First-principles data

Ta2W3S8Se2 (Cm) / r2SCAN+D3(BJ) / volume: 19.0 Å³ per atom
BiSb3S2Se4 (Pm) / PET-OMat-S+D3(BJ) (machine-learned potential) / volume: 26.1 Å³ per atom
TiNb5W2Co4 (I4/mmm) / GGA-PBEsol / volume: 14.6 Å³ per atom
Zr4Pt4SnGeSi2 (Pm) / r²SCAN / volume: 19.8 Å³ per atom
K4Au2PBi (Amm2) / MACE-MPA-0 (machine-learned potential) (remark: doubtful: it relaxed to a cell whose proportions differ from the given one's by over 8%) / volume: 33.4 Å³ per atom
ordered TiAgCuAl$_{0.5}$Ga$_{0.5}$ (P$\bar{4}$m2) / GGA-PBEsol / volume: 14.7 Å³ per atom
ordered AgInTe$_{0.5}$S$_{1.5}$ (C2) / r²SCAN / volume: 26.7 Å³ per atom
Sr$_2$Ca$_2$Mg$_2$P$_2$BiSb (Cm) / r²SCAN / volume: 29.1 Å³ per atom